We ran HSE on Na₃Ba₃AsSb₂ in P-62m and found that its lattice constant a is 8.409 angstrom, its lattice parameter c is 4.977 angstrom, its crystal density is 4.355 g/cc, its mean nearest-neighbour (NN) spacing is 3.269 angstrom and its average bond length from Ba to its 11 closest atoms is 3.723 angstrom.

We ran HSE on BaS₃ (barium trisulfide) in Aea2 and found that its lattice constant a is 7.093 angstrom, its b-axis length is 8.561 angstrom and its lattice parameter c is 7.615 angstrom.

When In substituting for Y in scheelite-type YVO4 in I41/a (1 in 4) is calculated with HSE, the lattice constant a is 4.979 angstrom, the lattice parameter c is 11.17 angstrom, the mean distance between the dopant and its 8 nearest neighbours is 2.316 angstrom and the change in average atomic volume is -1.798 %.

When Sb substituting for Se in Mg3ZnSe4 in P-43m (1 in 16) is calculated with r²SCAN, the lattice constant a is 5.915 angstrom, the mean distance between the dopant and its 4 nearest neighbours is 2.734 angstrom and the change in average atomic volume is 1.886 %.